{"compound": "bare tungsten(110)", "system": "reaction [S]* + Mo(PhEt)2 → [S]Mo(PhEt)* + PhEt (Mo(PhEt)2 = bis(ethylbenzene)molybdenum) at a full inhibitor layer of butanethiol (bound by BuSH → C4H9* + S* + ½ H2; 2.7 per nm²), supercell area 1.48 nm², p_gas = 10 Pa", "method": "transition-state theory on rev-vdW-DF2//r2SCAN+rVV10", "remark": "not checked against measurements; a structure isn't fully relaxed; from a constrained structure, not a true saddle; with estimated vibrations", "common logarithm of the net per-site reaction rate in s⁻¹ at 150 °C, competition from other reactions ignored": -20.2, "common logarithm of the net per-site reaction rate in s⁻¹ at 250 °C, competition from other reactions ignored": -17.0, "common logarithm of the net per-site reaction rate in s⁻¹ at 350 °C, competition from other reactions ignored": -14.7}
{"compound": "clean TiN(100) surface", "system": "reaction SiH3(NSi2H6) → SiH3* + NSi2H6*, supercell area 1.16 nm², p_gas = 10 Pa", "method": "transition-state theory on optB88-vdW//r2SCAN+rVV10", "remark": "r2SCAN+rVV10 missed its lab check on sticking probabilities; from a constrained structure, not a true saddle; the product can fall back, so it assumes a further step that takes 1 s; the product isn't quite the equation's; with estimated vibrations", "common logarithm of the net per-site reaction rate in s⁻¹ at 150 °C, competition from other reactions ignored": 0.6, "common logarithm of the net per-site reaction rate in s⁻¹ at 250 °C, competition from other reactions ignored": -1.0, "common logarithm of the net per-site reaction rate in s⁻¹ at 350 °C, competition from other reactions ignored": -3.4, "common logarithm of the net per-site reaction rate in s⁻¹ at 450 °C, competition from other reactions ignored": -5.1}
{"compound": "amorphous TiO2 with 4.1 OH sites per square nanometer on which Ru(dmbd)(CO)3 has released CO to leave adsorbed Ru(dmbd)(CO)2", "system": "reaction Ru(dmbd)(CO)2* + H2 → Ru(dmbd)(CO)(H2)* + CO, supercell area 1.46 nm², p_gas = 10 Pa", "method": "transition-state theory on HSE06-D3(BJ)//r2SCAN+rVV10", "remark": "not checked against measurements; one patch of a glass that a learned potential made; the ligand could probably leave far faster unaided; with estimated vibrations", "common logarithm of the net per-site reaction rate in s⁻¹ at 150 °C, competition from other reactions ignored": -13.0, "common logarithm of the net per-site reaction rate in s⁻¹ at 250 °C, competition from other reactions ignored": -9.4, "common logarithm of the net per-site reaction rate in s⁻¹ at 350 °C, competition from other reactions ignored": -7.0, "common logarithm of the net per-site reaction rate in s⁻¹ at 450 °C, competition from other reactions ignored": -5.2}
{"compound": "H-passivated Si(100)-2×1 with each dimer atom bonded to one H", "system": "reaction Si-H* + AsH3 → Si-AsH2* + H2, supercell area 1.18 nm², p_gas = 10 Pa", "method": "transition-state theory on r2SCAN+rVV10", "remark": "this method missed its lab check on sticking probabilities; with estimated vibrations", "common logarithm of the net per-site reaction rate in s⁻¹ at 150 °C, competition from other reactions ignored": -20.1, "common logarithm of the net per-site reaction rate in s⁻¹ at 250 °C, competition from other reactions ignored": -16.0, "common logarithm of the net per-site reaction rate in s⁻¹ at 350 °C, competition from other reactions ignored": -13.1, "common logarithm of the net per-site reaction rate in s⁻¹ at 450 °C, competition from other reactions ignored": -11.0}
{"compound": "amorphous Si3N4 film surface with NH2 and NH site densities of 4.3 and 4.3 nm⁻², respectively", "system": "reaction benzotriazole → C6H4N3* + H* (by N-H scission, opening one of the surface's Si-N bonds), supercell area 1.16 nm², p_gas = 10 Pa", "method": "transition-state theory on optB88-vdW//r2SCAN+rVV10", "remark": "r2SCAN+rVV10 missed its lab check on sticking probabilities; its edge-sharing tetrahedra may be unusually reactive; one patch of a glass that a learned potential made; the product can fall back, so it assumes a further step that takes 1 s; the slab has a lower form; with estimated vibrations", "common logarithm of the net per-site reaction rate in s⁻¹ at 150 °C, competition from other reactions ignored": -3.6, "common logarithm of the net per-site reaction rate in s⁻¹ at 250 °C, competition from other reactions ignored": -5.1, "common logarithm of the net per-site reaction rate in s⁻¹ at 350 °C, competition from other reactions ignored": -6.4, "common logarithm of the net per-site reaction rate in s⁻¹ at 450 °C, competition from other reactions ignored": -7.4}
{"compound": "bare ruthenium(0001)", "system": "reaction Ru(EtCp)(NC4H4) → C11H12NRu* + H* (by C-H scission; Ru(EtCp)(NC4H4) = (ethylcyclopentadienyl)(pyrrolyl)ruthenium) at a full inhibitor layer of acetylacetone (enol) (bound by Hacac → C5H7O2* + ½ H2; 2.5 per nm²), supercell area 1.57 nm², p_gas = 10 Pa", "method": "transition-state theory on r2SCAN+rVV10", "remark": "not checked against measurements; a spectator ligand has slipped on or left its metal; an unconfirmed saddle; assumes that the H is carried off; other bonds change too; the inhibitors move aside, over an unknown barrier; the top may be a constrained point on the way into the layer; with estimated vibrations", "common logarithm of the net per-site reaction rate in s⁻¹ at 150 °C, competition from other reactions ignored": -14.3, "common logarithm of the net per-site reaction rate in s⁻¹ at 250 °C, competition from other reactions ignored": -11.9, "common logarithm of the net per-site reaction rate in s⁻¹ at 350 °C, competition from other reactions ignored": -10.2}
{"compound": "a-Al2O3 (7.2 OH/nm²)", "system": "reaction [C5H7O2]* + Mo(MeCp)(CO)2(NO) → [C5H7O2]Mo(MeCp)(CO)(NO)* + CO (Mo(MeCp)(CO)2(NO) = dicarbonyl(methylcyclopentadienyl)(nitrosyl)molybdenum) at a full inhibitor layer of acetylacetone (enol) (bound by Hacac + OH* → C5H7O2* + H2O; 3.6 per nm²), supercell area 1.11 nm², p_gas = 10 Pa", "method": "transition-state theory on HSE06-D3(BJ)//r2SCAN+rVV10", "remark": "not checked against measurements; an unconfirmed saddle; one patch of a glass that a learned potential made; the slab has a lower form; with estimated vibrations", "common logarithm of the net per-site reaction rate in s⁻¹ at 150 °C, competition from other reactions ignored": -18.0, "common logarithm of the net per-site reaction rate in s⁻¹ at 250 °C, competition from other reactions ignored": -15.1, "common logarithm of the net per-site reaction rate in s⁻¹ at 350 °C, competition from other reactions ignored": -13.1}
{"compound": "bare Mo(110)", "system": "reaction MoOCl4 → MoCl4* + O*, 1.12 nm² cell, gas at 10 Pa", "method": "transition-state theory on rev-vdW-DF2//r2SCAN+rVV10", "remark": "this method missed its lab check on sticking probabilities; a higher saddle may lie on the way; a lower, reacted state exists; a structure isn't fully relaxed; an unconfirmed saddle; with estimated vibrations", "common logarithm of the net per-site reaction rate in s⁻¹ at 150 °C, competition from other reactions ignored": 4.2, "common logarithm of the net per-site reaction rate in s⁻¹ at 250 °C, competition from other reactions ignored": 4.2, "common logarithm of the net per-site reaction rate in s⁻¹ at 350 °C, competition from other reactions ignored": 4.1, "common logarithm of the net per-site reaction rate in s⁻¹ at 450 °C, competition from other reactions ignored": 4.1}
{"compound": "amorphous SiO2 with 4.1 OH per nm²", "system": "reaction C6H15OSi* + H* → C6H16OSi at a full inhibitor layer of butyl(dimethylamino)dimethylsilane (bound by SiMe2(nBu)(NMe2) + H* → SiC6H15* + C2H7N; 2.1 per nm²), 1.45 nm² cell", "method": "transition-state theory on r2SCAN+rVV10", "remark": "this method missed its lab check on layers' densities and losses; a higher saddle may lie on the way; an unconfirmed saddle; one patch of a glass that a learned potential made; the saddle covers only part of the step; the slab has a lower form; with estimated vibrations", "common logarithm of the net per-site reaction rate in s⁻¹ at 150 °C, competition from other reactions ignored": -14.3, "common logarithm of the net per-site reaction rate in s⁻¹ at 250 °C, competition from other reactions ignored": -7.8, "common logarithm of the net per-site reaction rate in s⁻¹ at 350 °C, competition from other reactions ignored": -3.7, "common logarithm of the net per-site reaction rate in s⁻¹ at 450 °C, competition from other reactions ignored": -1.1}
{"compound": "W native oxide, modeled as a-WO3 with 4.1 OH/nm²", "system": "reaction C4H9S* + H2O → BuSH + OH* at a full inhibitor layer of butanethiol (bound by BuSH + OH* → C4H9S* + H2O; 4.1 per nm²), supercell area 1.46 nm², p_gas = 10 Pa", "method": "transition-state theory on HSE06-D3(BJ)//r2SCAN+rVV10", "remark": "r2SCAN+rVV10 missed its lab check on layers' densities and losses; an approximate top, which may be no true saddle; one patch of a glass that a learned potential made; the loss may only thin the layer; with estimated vibrations", "common logarithm of the net per-site reaction rate in s⁻¹ at 150 °C, competition from other reactions ignored": -10.0, "common logarithm of the net per-site reaction rate in s⁻¹ at 250 °C, competition from other reactions ignored": -7.5, "common logarithm of the net per-site reaction rate in s⁻¹ at 350 °C, competition from other reactions ignored": -5.7, "common logarithm of the net per-site reaction rate in s⁻¹ at 450 °C, competition from other reactions ignored": -4.4}
{"compound": "a-Ta2O5 (4.7 OH/nm²)", "system": "reaction O-[C5H13O2Si]* + MoO2Cl2 → O-MoOCl2(O[C5H13O2Si])* at a full inhibitor layer of trimethoxy(propyl)silane (bound by Si(nPr)(OMe)3 + H* → SiC5H13O2* + CH4O; 1.6 per nm²), supercell area 1.27 nm², p_gas = 10 Pa", "method": "transition-state theory on optB88-vdW//r2SCAN+rVV10", "remark": "not checked against measurements; one patch of a glass that a learned potential made; the product can fall back, so it assumes a further step that takes 1 s; the slab has a lower form; with estimated vibrations", "common logarithm of the net per-site reaction rate in s⁻¹ at 250 °C, competition from other reactions ignored": -6.8, "common logarithm of the net per-site reaction rate in s⁻¹ at 400 °C, competition from other reactions ignored": -8.4, "common logarithm of the net per-site reaction rate in s⁻¹ at 550 °C, competition from other reactions ignored": -9.4}
{"compound": "a-HfO2 (6.7 OH/nm²)", "system": "reaction C6H9* + H* → BuCCH at a full inhibitor layer of 1-hexyne (bound by BuCCH + OH* → C6H9* + H2O; 5.0 per nm²), 1.19 nm² of surface per supercell", "method": "transition-state theory on r2SCAN+rVV10", "remark": "this method missed its lab check on layers' densities and losses; one patch of a glass that a learned potential made; the loss may only thin the layer; the reference surface relaxed to a lower form", "common logarithm of the net per-site reaction rate in s⁻¹ at 150 °C, competition from other reactions ignored": 6.2, "common logarithm of the net per-site reaction rate in s⁻¹ at 250 °C, competition from other reactions ignored": 7.6, "common logarithm of the net per-site reaction rate in s⁻¹ at 350 °C, competition from other reactions ignored": 8.6, "common logarithm of the net per-site reaction rate in s⁻¹ at 450 °C, competition from other reactions ignored": 9.3}
{"compound": "bare copper(111)", "system": "reaction SiH3(NSi2H6) → SiH2(NSi2H6)* + H*, supercell area 0.88 nm², p_gas = 10 Pa", "method": "transition-state theory on optB88-vdW//r2SCAN+rVV10", "remark": "r2SCAN+rVV10 missed its lab check on sticking probabilities; assumes that the H is carried off", "common logarithm of the net per-site reaction rate in s⁻¹ at 150 °C, competition from other reactions ignored": 2.0, "common logarithm of the net per-site reaction rate in s⁻¹ at 250 °C, competition from other reactions ignored": 1.2, "common logarithm of the net per-site reaction rate in s⁻¹ at 350 °C, competition from other reactions ignored": 0.7, "common logarithm of the net per-site reaction rate in s⁻¹ at 450 °C, competition from other reactions ignored": 0.4}
{"compound": "amorphous MoO3 with 4.1 OH per nm² (a model of molybdenum's native oxide)", "system": "reaction Ru(dmbd)(CO)3 → C9H9O3Ru* + H* (by C-H scission; Ru(dmbd)(CO)3 = tricarbonyl(2,3-dimethylbutadiene)ruthenium), 1.46 nm² cell, gas at 10 Pa", "method": "transition-state theory on optB88-vdW//r2SCAN+rVV10", "remark": "r2SCAN+rVV10 missed its lab check on sticking probabilities; a by-product's leaving isn't counted; an electron probably moves on adsorption; from a constrained structure, not a true saddle; one patch of a glass that a learned potential made; the product can fall back, so it assumes a further step that takes 1 s; with estimated vibrations", "common logarithm of the net per-site reaction rate in s⁻¹ at 150 °C, competition from other reactions ignored": -7.3, "common logarithm of the net per-site reaction rate in s⁻¹ at 250 °C, competition from other reactions ignored": -8.7, "common logarithm of the net per-site reaction rate in s⁻¹ at 350 °C, competition from other reactions ignored": -9.7, "common logarithm of the net per-site reaction rate in s⁻¹ at 450 °C, competition from other reactions ignored": -10.4}
{"compound": "bare TiSi2(001) in the C54 phase", "system": "reaction HfCp(NMe2)3 → Hf(C5H5)(NMe2)2* + NMe2* (HfCp(NMe2)3 = (cyclopentadienyl)tris(dimethylamido)hafnium), supercell area 1.57 nm², p_gas = 10 Pa", "method": "transition-state theory on optB88-vdW//r2SCAN+rVV10", "remark": "r2SCAN+rVV10 missed its lab check on sticking probabilities; a higher saddle may lie on the way; other bonds change too; the adsorbed molecule has a nearly broken bond; the product can fall back, so it assumes a further step that takes 1 s; the slab has a lower form", "common logarithm of the net per-site reaction rate in s⁻¹ at 150 °C, competition from other reactions ignored": 1.9, "common logarithm of the net per-site reaction rate in s⁻¹ at 250 °C, competition from other reactions ignored": 1.3, "common logarithm of the net per-site reaction rate in s⁻¹ at 350 °C, competition from other reactions ignored": 0.6, "common logarithm of the net per-site reaction rate in s⁻¹ at 450 °C, competition from other reactions ignored": -1.9}
{"compound": "Cu2O(100) with 5.6 bridging OH per nm² (a model of copper's native oxide), carrying the product of O-H* + RuO4 → O-RuO3(OH)*", "system": "reaction RuO3(OH)* + H2 → RuHO2(OH)2*, supercell area 1.43 nm², p_gas = 10 Pa", "method": "transition-state theory on HSE06-D3(BJ)//r2SCAN+rVV10", "remark": "not checked against measurements; a spin crossing wasn't calculated; its electronic state is in doubt; the precursor's own reaction is doubtful; the product can fall back, so it assumes a further step that takes 1 s; with estimated vibrations", "common logarithm of the net per-site reaction rate in s⁻¹ at 150 °C, competition from other reactions ignored": -13.1, "common logarithm of the net per-site reaction rate in s⁻¹ at 250 °C, competition from other reactions ignored": -10.1, "common logarithm of the net per-site reaction rate in s⁻¹ at 350 °C, competition from other reactions ignored": -8.6, "common logarithm of the net per-site reaction rate in s⁻¹ at 450 °C, competition from other reactions ignored": -8.6}